Simulation summary

Within LDA on r2SCAN+rVV10 geometries, an unsupported (100) nanosheet of 6 cation layers taken from the Pbcn polymorph of TiO2 (isostructural with α-PbO2) (Miller indices referred to a 4.5 × 5.5 × 4.9 Å cell, clean surface) (remark: not checked against measurements; these methods wrongly put other TiO2 phases below rutile) is found to have an energy relative to the bulk rutile (P42/mnm) phase of 394.0 meV per cation and an energy of the crystal that it was cut from relative to the bulk rutile (P42/mnm) phase of -28.2 meV per cation.